Calculated properties

Compound, Functional, Remark, Highest optical phonon frequency at Γ [cm-1], lab value
rock salt tin telluride, DFT-PBEsol, without LO-TO splitting, 30, "zone-centre TO phonon 3.2 meV (rock salt, 4 K)"
rhombohedral germanium telluride, DFT-PBEsol, without LO-TO splitting, 124, "highest zone-centre phonon 140 cm⁻¹ (rhombohedral, A1 mode, Raman)"